intermediate complex in the ligand exchange MoHCl<sub>4</sub> + BH<sub>3</sub> → MoH<sub>2</sub>Cl<sub>3</sub> + BH<sub>2</sub>Cl in the gas phase, doublet, with both the old and the new bonds, off the path by ωB97X-V -> additional inter-reactant Mo–B bond distance 2.57 Å, Mayer bond order of the extra molybdenum–boron bond connecting the two reactant fragments 0.23, Hirshfeld group charge Q of the atoms originating from the first reactant 0.15 e, excess of spin-up over spin-down electrons on the first reactant's atoms 0.99